Computed values

r²SCAN with HSE06 band edges predicts that a vanadium vacancy defect (Va<sub>V</sub>) in VMg<sub>2</sub>N<sub>3</sub> [Cmc2<sub>1</sub>] (at the chemical potential limit most favorable to the defect) (remark: further charges may be stable) has an E<sub>form</sub> at the VBM (q = -3) of 14.82 eV, an E<sub>form</sub> at the VBM (q = -4) of 18.03 eV and an E<sub>form</sub> at the VBM (q = -5) of 21.71 eV.